FrIBr6 in No. 12 was studied in HSE06 hybrid DFT, where its calculated band gap equals 1.85 eV.

Within r2SCAN meta-GGA, Ca2Pt2Zn in No. 71 is found to have a calculated band gap of 0.00 eV.

Within HSE06 hybrid DFT, Tl2Hg3F8 in No. 12 is found to have a calculated band gap of 2.91 eV.

SrSnOSe in No. 62 was studied in HSE06 hybrid DFT, where its calculated band gap equals 2.04 eV.

LiSr3FeO6 in R-3c was studied in HSE06 hybrid DFT, where its calculated band gap equals 2.73 eV.

TiPdPt4 in No. 65 was studied in r2SCAN meta-GGA, where its calculated band gap equals 0.00 eV.

Na2LiAgSe2 in Ibam was studied in HSE06 hybrid DFT, where its calculated band gap equals 1.85 eV.

Within HSE06 hybrid DFT, Cs3NaCr2Cl9 in No. 164 is found to have a calculated band gap of 0.49 eV.

Na3TcF8 in No. 221 was studied in HSE06 hybrid DFT, where its calculated band gap equals 4.24 eV.

Within r²SCAN+rVV10, La3N in P63/mcm is found to have a calculated band gap of 0.00 eV.

Within HSE06 hybrid DFT, Na4HoNp3N8 in C2/m (remark: 4f levels left out) is found to have a calculated band gap of 0.00 eV.

Within r2SCAN meta-GGA, TiTa2Nb in No. 216 is found to have a calculated band gap of 0.00 eV.

Cs2NiAtO6 in No. 12 was studied in HSE06 hybrid DFT, where its calculated band gap equals 2.76 eV.

Within HSE06 hybrid DFT, Bi2CuF11 in No. 2 is found to have a calculated band gap of 0.00 eV.

Within HSE06 hybrid DFT, C5H5N9O6 in P-1 is found to have a calculated band gap of 3.64 eV.

C19H16BrNO in No. 4 was studied in r²SCAN+rVV10, where its calculated band gap equals 2.06 eV.

Within HSE06 hybrid DFT, Np2H2IBr3 in No. 156 is found to have a calculated band gap of 3.21 eV.

Within HSE06 hybrid DFT, Rb6SnCl8 in No. 148 is found to have a calculated band gap of 4.72 eV.

Within HSE06 hybrid DFT, CsLiBeH4 in P21/m is found to have a calculated band gap of 5.24 eV.

As2Te2S in No. 2 was studied in HSE06 hybrid DFT, where its calculated band gap equals 0.77 eV.

Cs3MoF7 in P4/mbm was studied in HSE06 hybrid DFT, where its calculated band gap equals 2.30 eV.

Within r2SCAN meta-GGA, K4FeNp3O12 in No. 229 is found to have a calculated band gap of 0.00 eV.

Within GW (G0W0 from r²SCAN), Sr2Ca2As2O in No. 139 is found to have a calculated band gap of 2.30 eV.

CsBrF4 in No. 71 was studied in HSE06 hybrid DFT, where its calculated band gap equals 5.17 eV.

La2NiGeO6 in P21/c was studied in HSE06 hybrid DFT, where its calculated band gap equals 4.76 eV.

BiMgCoO5 in No. 14 was studied in r²SCAN+U, where its calculated band gap equals 1.18 eV.

Within r2SCAN meta-GGA, Fe2Sn in No. 62 is found to have a calculated band gap of 0.00 eV.

Within r2SCAN meta-GGA, RaIr2As2 in No. 139 is found to have a calculated band gap of 0.00 eV.

C12H20N2O6 in No. 2 was studied in HSE06 hybrid DFT, where its calculated band gap equals 6.15 eV.

Within HSE06 hybrid DFT, CdGa2Se2S2 in No. 5 is found to have a calculated band gap of 2.79 eV. Measurements on CdGa2Se2S2 (phase not stated) find a band gap of 2.67 eV (300 K, direct, absorption).

MnGa3 in No. 62 was studied in HSE06 hybrid DFT, where its calculated band gap equals 0.00 eV.

Ra2LaCu2TaO8 in No. 123 was studied in HSE06 hybrid DFT, where its calculated band gap equals 2.53 eV.